First-principles data

| formula | symmetry | system | theory | remark | surface energy [J/m2] |
|---|---|---|---|---|---|
| Sc4Ir3Zn(105) surface | I4/mmm, #139 | - | r²SCAN | - | 1.78 |
| Ba4Ni2Zn(0001) surface | P-3m1, #164 | spin-restricted | GGA-PBEsol | - | 0.27 |
| Ba3PdZn2(40-1) surface | C2/m, #12 | - | r²SCAN | - | 0.36 |
| Ni2Al(01-12) surface | P-3m1, #164 | spin-restricted | r²SCAN | - | 2.04 |
| K4BaI6(11-20) surface | R-3c, #167 | - | r²SCAN+rVV10 | - | 0.14 |
| TaV2C(10-11) surface | P63/mmc, #194 | - | r²SCAN | - | 2.75 |
| SrBeSbH(01-11) surface | P3m1, #156 | - | r²SCAN+rVV10 | may be polar | 0.84 |
| AgInSnSe4(114) surface | I-4, #82 | - | r²SCAN+rVV10 | - | 0.63 |
| CdZn7In8Al8O32(110) surface | Fmm2, #42 | - | r²SCAN | - | 1.25 |
| Pd9Si2(100) surface | Pnma, #62 | - | r²SCAN | - | 1.47 |
| ZnSnSb2 | I-42d | (110) surface | r²SCAN+rVV10 | - | 0.66 |
| FeNiCuGe2(210) surface | Pmma, #51 | - | r²SCAN | - | 1.43 |
| Ga2Si2O7(10-1) surface | C2/c, #15 | - | r²SCAN | - | 0.87 |
| CO2 | R-3c | (11-20) surface | r²SCAN+rVV10 | - | 0.14 |
| Lu2MgS4 thiospinel(310) surface | - | - | r²SCAN | - | 0.84 |
| Al2GeTe | I-42d | (101) surface | r²SCAN | may be polar | 0.79 |
| PrBi7Sn6O24(01-2) surface | P1, #1 | - | r²SCAN | may be polar | 1.15 |
| V20Si4C7As(111) surface | Cmm2, #35 | - | r²SCAN | - | 2.75 |
| CdZnSn2As4 | I-4 | (101) surface | r²SCAN | - | 0.58 |
| VSCl(001) surface | Pmmn, #59 | - | r²SCAN+D4 | - | 0.11 |
| Cu2Au(010) surface | Cmcm, #63 | - | r²SCAN | - | 1.16 |
| Nd2Ir2O7 | Fd-3m | (111) surface | r²SCAN | - | 1.30 |
| SmMn6Ge6(10-10) surface | P6/mmm, #191 | - | RPBE | - | 1.25 |
| Ga2TeS2(103) surface | I41md, #109 | - | r²SCAN+rVV10 | - | 0.71 |